DFT results

crystal	symmetry	theory	remark	magnetic moment [μB/atom]
Hf	P-62m	r²SCAN	the magnetic order is undecided	0.03